First-principles data

[AM05] RuAl [P4mm]: DOS within ~0.2 eV of EF = 0.726 states/eV per atom
[rVV10] GdHAt2 [P63/mmc]: largest on-site spin moment = 6.819 μ_B